First-principles data

According to HSE06+SOC, the ZnCdS (37.5% Zn)/Ge heterojunction on a (110) GaAs substrate has a ΔE_v (first layer relative to the second layer) of -2.01 eV, a calculated energy gap of the first layer of 2.44 eV and a calculated energy gap of the second layer of 0.711 eV.
At the r²SCAN+rVV10 with HSE06 band edges level, CaCl2(100) on top of CuGaSe2(101), fit 2 shows a ΔE_v (film relative to the substrate) of -2.74 eV and a ΔE_c (film relative to the substrate) of 2.94 eV.
At the HSE06 with r²SCAN's spin-orbit shift level, a vertical CdI2/PtTeSe heterostructure of monolayers shows a calculated energy gap of the bottom layer of 1.13 eV and a calculated energy gap of the top layer of 3.12 eV.
At the r²SCAN+rVV10 level, an Ag(100)/Pr2O2S(0001) junction shows a shortest interatomic distance across the interface of 2.40 Å and an interfacial dipole shift of 0.920 eV.
At the r²SCAN+rVV10 level, a Ca2Si(011)/InS(100) junction shows a work per unit area to separate the interface into two free surfaces of 1.42 J m-2, a shortest interatomic distance across the interface of 2.26 Å and an interfacial dipole shift of -2.82 eV.
According to dielectric-dependent PBE0, the interface between a-Al0.6Sr0.4O1.3 and GaN (remark: a learned potential made the glass) has a calculated insulator band gap of 6.16 eV.
According to DFT (r2SCAN), YNiOs (space group Imma) (remark: the magnetic order is undecided) has a magnetic moment per atom of 0.07 μ_B/atom.
According to DFT (r2SCAN), a Pt3Sn gate on a-HfO2 (remark: a learned potential made the glass; this method failed a lab check: effective work function on HfO₂) has a metal gate effective work function of 4.75 eV.
At the r²SCAN+rVV10 level, a hexagonal GaN(10-10)/Sr3P2O8(0001) junction shows a work per unit area to separate the interface into two free surfaces of 0.850 J m-2, a shortest interatomic distance across the interface of 1.98 Å and an interfacial dipole shift of 3.92 eV.
At the r²SCAN+rVV10 level, a Mo(110)/MoO3(100) junction (remark: this method failed a lab check: work of separation) shows a work per unit area to separate the interface into two free surfaces of 2.57 J m-2.
At the r²SCAN+rVV10 with HSE06 band edges level, single-layer α-In2Se3 (octahedral In down) in contact with Mo(111) (remark: the sheet didn't stay whole; this method failed a lab check: a barrier's change between two contacts, against spectra) shows a Φ_Bn of 0.116 eV and a Φ_Bp of 1.42 eV.
According to dielectric-dependent PBE0, the interface between a-Y0.6B0.4O1.5 and GaN (remark: a learned potential made the glass) has a calculated insulator band gap of 6.82 eV.
At the HSE06+SOC level, Ge0.875Sn0.125/Si0.3125Ge0.6875 on Ge(001) shows a ΔE_v (first layer relative to the second layer) of 0.441 eV and a calculated energy gap of the second layer of 0.753 eV.
At the r²SCAN+rVV10 level, Fm-3m Pt(111) on Cmc21 Al4CO4(110) shows a shortest interatomic distance across the interface of 2.04 Å and an interfacial dipole shift of 0.194 eV.
At the r²SCAN+rVV10 with HSE06 band edges level, Al(111) on AlF3(01−12) (rhombohedral trifluoride structure) shows a Φ_Bn of 2.44 eV.
According to r²SCAN+rVV10 with HSE06 band edges, monolayer WSSe (Se side down) on NiTe2 (remark: this method failed a lab check: a barrier's change between two contacts, against spectra) has a Φ_Bn of 1.23 eV and a Φ_Bp of 0.702 eV.